DFT results

PET-OMat-S (machine-learned potential) predicts that LiCd₂Ti₆C₃ [Cm, #8] has a bulk modulus of 97 GPa.
PBEsol predicts that ScBi₂SbS₆ [P1, #1] (-1.2% [001] uniaxial strain) has a V/N of 25.3 Å³/atom.